- cubic Sc$_2$O$_3$ in Ia$\bar{3}$, #206, Fe substituting for Sc (Fe$_{\mathrm{Sc}}$), on the 8a site with 6 O neighbours at a mean 2.12 Å: r2SCAN number of unpaired spins in charge state +2 3, number of unpaired spins in charge state +1 4, number of unpaired spins in charge state 0 5, number of unpaired spins in charge state -1 4, number of unpaired spins in charge state -2 3, local magnetic moment on the Fe atom in charge state +2, within its PAW sphere 2.70 μB
- triclinic ordered GeSe$_{0.25}$S$_{0.75}$ in P$\bar{1}$, #2, Au substituting for Ge (Au$_{\mathrm{Ge}}$), an ordered alloy, on the 2i site with 2 S + 1 Se neighbours at a mean 2.48 Å: r²SCAN+rVV10 (remark: the spin is unsure) number of unpaired spins in charge state +1 0.0, number of unpaired spins in charge state 0 1, number of unpaired spins in charge state -1 0.0, number of unpaired spins in charge state -3 0.0
- stibnite Sb2S3 in Pnma, W on Sb's site, on the 4c site with 5 S neighbours at a mean 2.70 Å: r²SCAN+rVV10 (remark: the spin is unsure) number of unpaired spins in charge state +3 0.0, number of unpaired spins in charge state +2 1, number of unpaired spins in charge state +1 2, number of unpaired spins in charge state 0 3, number of unpaired spins in charge state -2 3, local magnetic moment on the W atom in charge state +2, within its PAW sphere 0.79 μB
- sinoite (Si$_2$ON$_2$), Na substituting for Si (Na$_{\mathrm{Si}}$): r2SCAN (remark: the spin is unsure) number of unpaired spins in charge state -1 2
- luzonite Ga$_{0.75}$Al$_{0.25}$As in P$\bar{4}$3m, #215, K substituting for Ga (K$_{\mathrm{Ga}}$), an ordered alloy: r2SCAN (remark: the spin is unsure) number of unpaired spins in charge state 0 2, number of unpaired spins in charge state -1 1, number of unpaired spins in charge state -2 0.0, local magnetic moment on the K atom in charge state 0, within its PAW sphere 0.08 μB, local magnetic moment on the K atom in charge state -1, within its PAW sphere 0.02 μB
- orthorhombic Si$_2$CN$_4$ in Aea2, #41, Pt substituting for C (Pt$_{\mathrm{C}}$): r2SCAN (remark: the spin is unsure) number of unpaired spins in charge state +1 1, number of unpaired spins in charge state 0 0.0, number of unpaired spins in charge state -1 1, number of unpaired spins in charge state -2 2, number of unpaired spins in charge state -3 1, number of unpaired spins in charge state -4 0.0
- cubic ordered Ga$_{0.875}$Al$_{0.125}$As in F$\bar{4}$3m, #216, W substituting for Ga (W$_{\mathrm{Ga}}$), an ordered alloy, on the 4a site with 4 As neighbours at a mean 2.46 Å: r2SCAN (remark: the spin is unsure) number of unpaired spins in charge state +1 2, number of unpaired spins in charge state -1 0.0, local magnetic moment on the W atom in charge state +1, within its PAW sphere 1.56 μB
- Al4Sb3As in P-43m, vanadium (V, which isn't a vacancy) on Al's site, an ordered alloy: r²SCAN+rVV10 number of unpaired spins in charge state 0 2, number of unpaired spins in charge state -1 3, local magnetic moment on the V atom in charge state 0, within its PAW sphere 2.09 μB, local magnetic moment on the V atom in charge state -1, within its PAW sphere 2.48 μB
- normal spinel Al$_2$MgO$_4$, Pb substituting for Mg (Pb$_{\mathrm{Mg}}$): r2SCAN number of unpaired spins in charge state +2 0.0, number of unpaired spins in charge state +1 1, number of unpaired spins in charge state 0 0.0, local magnetic moment on the Pb atom in charge state +1, within its PAW sphere 0.22 μB
- tetragonal ordered In$_{0.5}$Al$_{0.5}$P in P$\bar{4}$m2, #115, Ge substituting for P (Ge$_{\mathrm{P}}$): r2SCAN number of unpaired spins in charge state +1 0.0, number of unpaired spins in charge state 0 1, number of unpaired spins in charge state -1 0.0, local magnetic moment on the Ge atom in charge state 0, within its PAW sphere 0.20 μB
- monoclinic Al$_7$BN$_8$ in Cm, #8, Ir substituting for Al (Ir$_{\mathrm{Al}}$), an ordered alloy, on the 4b site with 4 N neighbours at a mean 1.90 Å: r2SCAN (remark: the spin is unsure) number of unpaired spins in charge state +3 1, number of unpaired spins in charge state +2 0.0, number of unpaired spins in charge state +1 1, number of unpaired spins in charge state -1 1, number of unpaired spins in charge state -2 0.0, number of unpaired spins in charge state -3 1
- Zn4SeS3 in P-43m, vanadium (V, which isn't a vacancy) on Zn's site, an ordered alloy: r2SCAN number of unpaired spins in charge state +1 2, number of unpaired spins in charge state 0 3, local magnetic moment on the V atom in charge state +1, within its PAW sphere 1.88 μB, local magnetic moment on the V atom in charge state 0, within its PAW sphere 2.51 μB
- rhombohedral AlLaO$_3$ in R$\bar{3}$c, #167, W substituting for La (W$_{\mathrm{La}}$): r2SCAN (remark: the spin is unsure) number of unpaired spins in charge state +3 0.0, number of unpaired spins in charge state +1 2, number of unpaired spins in charge state 0 1, local magnetic moment on the W atom in charge state +1, within its PAW sphere 1.69 μB, local magnetic moment on the W atom in charge state 0, within its PAW sphere 0.89 μB
- tetragonal ordered Ga$_{0.5}$Al$_{0.5}$Sb in P$\bar{4}$m2, #115, Pd substituting for Al (Pd$_{\mathrm{Al}}$), an ordered alloy: r²SCAN+rVV10 (remark: the spin is unsure) number of unpaired spins in charge state 0 1, number of unpaired spins in charge state -1 2, number of unpaired spins in charge state -2 1, local magnetic moment on the Pd atom in charge state 0, within its PAW sphere 0.23 μB, local magnetic moment on the Pd atom in charge state -1, within its PAW sphere 0.44 μB, local magnetic moment on the Pd atom in charge state -2, within its PAW sphere 0.23 μB